First-principles data

CaNiN (calcium nickel nitride) [No. 131], double counting: following, bands: pbesol, kelvin: 600
functional: PBEsol+DMFT at 600 K
magnetic-ion character at the poorer band edge in DMFT, set to 0 if gapless or if a wide band determines the gap: 0.00 %